When ZrIn2 in I41/amd is calculated with phonons alone in r²SCAN, at 300 K, the electron λ<sub>mfp</sub> (300 K, r2SCAN) is 10.7 nm. When orthorhombic HfNbP in Pnma, no. 62 is calculated with r²SCAN, the computed E<sub>gap</sub> is 0.00 eV. When hexagonal Zr<sub>5</sub>Sb<sub>4</sub> in P6<sub>3</sub>/mcm, no. 193 is calculated with r²SCAN+rVV10, the computed E<sub>gap</sub> is 0.00 eV. When hexagonal Ta<sub>2</sub>WB<sub>6</sub> in P6/mmm, no. 191 is calculated with rev-vdW-DF2, the average volume per atom is 9.0 Å³ per atom.